Formula, Symmetry, System, Functional, Remark, Result
epsilon-InSe, -, "Re substitutional on Se (site 1 of 2), substituted fraction x = 1/16", PBEsol+SOC, "doubtful: the moment doesn't fit the electron count, so bands are partly filled on this k-mesh", "net spin moment of the cell 2.843 μB; largest spin moment on one atom 2.263 μB; largest orbital moment on one atom, in size 0.383 μB"
B20 PtAl, P213, "Si substituting for Pt, 12.5% Si", HSE, -, density of states within about 0.4 eV of the Fermi level 0.210 states/eV per atom
Nb2 Ni3 Si1, No. 166, "neutral Nb monovacancy, 24-atom supercell, referenced to the pure elements", AM05, doubtful: it includes the strain energy of another functional's geometry, formation energy 2.9 eV
Cu1 Ge1 Rh2, No. 225, "Ir substitutional on Rh, substituted fraction x = 1/16", PET-OMat-S (machine-learned potential), -, substitution energy 0.6 eV
Ag4Au5Cu, P2/m, -, r²SCAN, -, mean distance from Ag to its 12 nearest neighbours 2.901 Å; mean distance from Au to its 12 nearest neighbours 2.883 Å
Ag4 Au3(100), No. 12, thickness t = 12.3 Å, r2SCAN+rVV10, -, surface energy 1.4 J/m2
Ga2SiO5, Cmcm, -, GGA-PBEsol, -, volume 10 Å³/atom
B1 Mg3 N3(110), No. 123, thickness t = 4.4 Å, optB88-vdW, doubtful: it includes the strain energy of another functional's geometry, surface energy 0.9 J/m2